Simulation summary

an O vacancy holding one H in amorphous InGaZnO4, charge 0, with H bonded to Zn at 1.72 Å, In at 1.99 Å, and 2.60 Å from the nearest O by r2SCAN meta-GGA (remark: a learned potential made the glass) => net charge on H by Bader partitioning -0.43 e